Computed values

formula	symmetry	case	functional	remark	result
C22H14N2	#14	pressurized to 2 GPa	r²SCAN0	-	computed smallest direct gap 3.554 eV
Bi3SbO2S4	#8	pressurized to 3 GPa	sX-LDA	-	computed band gap Eg 1.44 eV
ZnGe2O5	#15	-	evGW0@PBEsol	-	computed smallest direct gap 4.555 eV
In5Ga3As8	#12	-	HSE12s	-	computed band gap Eg 0.00 eV
MgCd4S3Se2	#160	-	r2SCAN meta-GGA	-	compression modulus 56 GPa
Ga2TaSbO8	Cmmm	at 9 GPa	r²SCAN0	-	computed band gap Eg 4.75 eV
HfCuSi	#62	-	r2SCAN meta-GGA	-	ΔEf -0.64 eV per atom
α-Ta2C	#164	-	AM05	-	average DOS within approximately ±0.2 eV of the Fermi level 0.237 states/eV per atom
La3CeCu2O8	#38	pressurized to 6 GPa	OFR2	-	spin polarisation near the Fermi level 13.81 %; highest spin magnetic moment among all atomic sites 0.107 μB
CsHgAlCl6	#149	-	DFT (PBEsol)	without LO-TO splitting	highest Γ-point phonon frequency 354 1/cm
Zr2RuSi2	#71	-	DFT-LDA	doubtful: it includes the strain energy of another functional's geometry	ΔEf -0.94 eV per atom
MgZnSc4Se8	F-43m	-	B3LYP	-	computed smallest direct gap 1.855 eV